Simulation summary

- BaSn<sub>5</sub> (space group P6/mmm): HSE06+D3 formation enthalpy -0.40 eV per atom
- Ti<sub>2</sub>AlN (space group P6<sub>3</sub>/mmc): BEEF-vdW formation enthalpy -1.12 eV per atom
- EuMnO3 (space group Pnma): BEEF-vdW formation enthalpy -2.42 eV per atom
- KIn(TeO<sub>3</sub>)<sub>2</sub> (space group Pnma): r²SCAN formation enthalpy -1.49 eV per atom